First-principles data

1. Sc2Hf3B2C4 (R-3m), (01-15) surface: r²SCAN electron work function 3.35 eV
2. Pt2Ti4N3 (P-3m1), (0001) surface: GGA-PBEsol electron work function 4.54 eV
3. Hf3Ta2Si3 (P63/mcm), (10-11) surface plane: r²SCAN electron work function 3.72 eV
4. Lu2NiGe6 (C2/m), (221) surface plane, spin-unpolarized: r²SCAN electron work function 4.12 eV